{"compound": "Sn substituting for Ni at the Σ5 (310)[001] symmetric tilt grain boundary in CsCl-type NiAl", "system": "1.29 solute atoms per nm²", "method": "GGA-PBEsol", "remark": "not checked against measurements", "segregation energy relative to the equivalent site in bulk NiAl (negative if bound), most stable site [eV]": -1.79}